DFT results

a-In-Sc-O (In:Sc = 5:1) containing an H_i defect, mean over sites
functional: DD-PBE0
remark: a learned potential made the glass; not checked against measurements
(+1/-1) CTL below the CBM (hydridic H only at charge -1): -0.71 eV

N on O's site in amorphous In-Ga-Zn oxide (In:Ga:Zn = 3:1:2), at an O site originally bonded to Zn at 1.93 Å, In at 2.17 Å, Zn at 2.22 Å, In at 2.26 Å
functional: r2SCAN
remark: a learned potential made the glass; not checked against measurements, and a related check on crystals missed; a single hole may be bound too weakly; one site in one model; includes a lasting rearrangement of the glass
(+1/0) defect level below the bottom of the conduction band: 0.38 eV
(+1/0) defect level above the top of the valence band: 0.54 eV

Cl on O's site in amorphous In-Ga-Zn oxide (In:Ga:Zn = 1:1:2), at an O site originally bonded to In at 2.04 Å, Zn at 2.07 Å, Zn at 2.10 Å, In at 2.17 Å
functional: HSE06
remark: a learned potential made the glass; not checked against measurements; one site in one model; one of its charges may have a lower form; includes a lasting rearrangement of the glass
(+1/-1) defect level below the bottom of the conduction band: -0.58 eV

O-vacancy defect in a-In-Ga-Sn-O of metal composition In:Ga:Sn = 1:1:1 (atomic), mean over sites
functional: HSE06
remark: a learned potential made the glass; not checked against measurements; the RPA puts such levels lower in energy; some of its traps are shallow in r2SCAN, and may ionise in a larger cell
(+2/0) defect level below the bottom of the conduction band: -0.38 eV
E_CBM − ε(+2/0), with any energy-lowering hop made in each charge state: -0.40 eV
trap depth of ε(+2/0) below the CBM, no hop between the two charge states: -0.22 eV

an O vacancy holding one H in amorphous In-Ge oxide (In:Ge = 5:1), mean over sites
functional: r2SCAN
remark: a learned potential made the glass; not checked against measurements; the RPA puts such levels lower in energy; some of its traps are shallow in r2SCAN, and may ionise in a larger cell
(+1/-1) defect level below the bottom of the conduction band: -1.06 eV
E_CBM − ε(+1/-1), with any energy-lowering hop made in each charge state: -1.27 eV